DFT results

ScZr2P (space group Cmcm), (001) surface, 12.5 Å film; r2SCAN meta-GGA; work function 3.28 eV
Sc5S6(010) surface (space group C2/m, #12), 16.3 Å thick film; HSE06 hybrid DFT (remark: doubtful: it includes the strain energy of another functional's geometry); surface energy 1.50 J/m²